1. slab model of the orthorhombic Pbcn Hf0.5Zr0.5O2 (101) surface (free-standing, 7 cation layers), Miller indices referred to a 4.9 × 5.7 × 5.2 Å cell, alternating Hf and Zr planes, clean surface: r2SCAN+rVV10 (remark: not checked against measurements) average bond length d_avg of surface O coordinated to 2 metal atoms 2.01 Å, mean net Bader charge of surface O coordinated to 2 metal atoms -1.26 e, average bond length d_avg of surface O coordinated to 3 metal atoms 2.14 Å, mean net Bader charge of surface O coordinated to 3 metal atoms -1.32 e
2. unsupported 6-cation-layer ZrO2 (001) slab cleaved from the tetragonal P42/nmc phase, indices based on a 3.6 × 3.6 × 5.2 Å unit cell, -3% in-plane biaxial strain, no adsorbates: r2SCAN+rVV10 (remark: not checked against measurements) average bond length d_avg of surface O coordinated to 2 metal atoms 2.00 Å, mean net Bader charge of surface O coordinated to 2 metal atoms -1.26 e, average bond length d_avg of surface O coordinated to 4 metal atoms 2.22 Å, mean net Bader charge of surface O coordinated to 4 metal atoms -1.33 e
3. a free-standing (111) film of 3 cation layers cut from polar orthorhombic (Pca21) HfO2, polar axis c, bare: r2SCAN+rVV10 (remark: not checked against measurements) average metal–oxygen bond distance for O bonded to 2 cations at the positively poled surface 2.04 Å, average Bader charge of O_2c on the P+ surface -1.30 e, average metal–oxygen bond distance for O bonded to 3 cations at the positively poled surface 2.14 Å, average Bader charge of O_3c on the P+ surface -1.34 e, average metal–oxygen bond distance for O bonded to 4 cations at the positively poled surface 2.17 Å, average Bader charge of O_4c on the P+ surface -1.34 e